a-InGaZnO<sub>4</sub> (cooling rate 3 K/ps), In atom (neighbours O at 2.08, 2.11, 2.11, 2.16, 2.23 and 2.35 Å; nearest metal In at 3.20 Å; 3.78 Å from the defect) at an O vacancy holding one H (charge 0; as H on metal; the missing O was bonded to 1 In and 2 Ga; nearest metals Ga at 1.8 Å, Ga at 2.2 Å, In at 2.4 Å, In at 3.2 Å and In at 3.7 Å) | HSE06 on r2SCAN geometries (remark: a learned potential made the glass; it may ionize in a larger cell; this form is never the stable one in HSE06) | net s spin on the atom (in its PAW sphere): 0.003 electrons | net p spin on the atom (in its PAW sphere): 0.001 electrons | net d spin on the atom (in its PAW sphere): 0.000 electrons